r2SCAN gives H_i^{0} in cubic aluminium nitride (F-43m) (simulation box of 54 atoms) (remark: doubtful) a total spin moment ms of the cell of 0.333 Bohr magnetons and a maximum site-projected spin moment of 0.001 Bohr magnetons.